Si4Ge3Sn (space group Pmm2) (+4.5% biaxial strain in the (010) plane) was studied in LDA, where its energy relative to the unstrained cell equals 45.47 meV/atom and its mean in-plane stress, positive in tension equals 6.837 GPa. Sr2AlNbO6 (space group Fm-3m) (+1.5% biaxial strain in the (111) plane) was studied in r2SCAN+rVV10, where its energy relative to the unstrained cell equals 6.512 meV/atom and its mean in-plane stress, positive in tension equals 5.813 GPa. Within MACE-MPA-0+D3(BJ) (machine-learned potential), Au2ZnSiSe4 (space group Pmn21) (-3% uniaxial strain along [001], other dimensions held) is found to have an energy relative to the unstrained cell of 4.882 meV/atom and a uniaxial stress, positive in tension of -2.412 GPa. Within PBEsol, ZnS (space group P63mc) (+1.2% uniaxial strain along [11-20]) is found to have an energy relative to the unstrained cell of 0.760 meV/atom and a uniaxial stress, positive in tension of 1.114 GPa.